Crystal & Case & Theory & Remark & Result \\
\hline
clean Rh(111) surface & band of the antisymmetric Mo-F stretch of F bonded to Mo and Rh (the lower in wavenumber of 2 such; one mode per cell) at the reacting site after the step MoF6 → MoF5* + F*, 1.0 nm² cell & r²SCAN+rVV10 & not checked against measurements; the product may have lower forms & infrared intensity (per cell, field normal to the surface) 0.0 km/mol \\
hydroxylated anatase TiO2(001), with 4.7 terminal OH per nm² & reaction OH* + tBuOH → OtBu* + H2O (surface group's replacement), 1.28 nm² cell & transition-state theory on HSE06-D3(BJ)//r²SCAN+rVV10 & not checked against measurements; the products lie above the transition state & log10 of the rate constant of crossing the barrier in s⁻¹ (from the adsorbed state, 100 °C) 7.9; log10 of the rate constant of crossing the barrier in s⁻¹ (from the adsorbed state, 200 °C) 9.0; log10 of the rate constant of crossing the barrier in s⁻¹ (from the adsorbed state, 300 °C) 9.7; log10 of the rate constant of crossing the barrier in s⁻¹ (from the adsorbed state, 400 °C) 10.2 \\